First-principles data

| crystal | symmetry | method | formation energy [eV atom⁻¹] |
|---|---|---|---|
| PbHf₄Ge | I422, #97 | r²SCAN | -0.33 |
| AgCuFr₂SO₃ | Cm, #8 | HSE06 | -0.59 |